Simulation summary

Ag2Pt3, (0001) film, t ≈ 12 Å, outermost Pt atoms replaced with Cu by r²SCAN -> N(E) within ~0.2 eV of E_F 0.331 states/eV per atom
Ti6GeSi2 (P-62m), (10-10)-oriented surface, film 11.9 angstroms in thickness by HSE06 -> N(E) within ~0.2 eV of E_F 0.502 states/eV per atom
AgCu3Al2 (P3m1), (11-20) surface, 5.5 Å film by r²SCAN (remark: doubtful: the cells may differ in a second way, such as a distortion that only some of them made, so their differences needn't come from the stated change) -> N(E) within ~0.2 eV of E_F 0.321 states/eV per atom
RuBaP (P4/nmm), (101)-oriented surface, film 3.7 angstroms in thickness by optB88-vdW -> N(E) within ~0.2 eV of E_F 1.115 states/eV per atom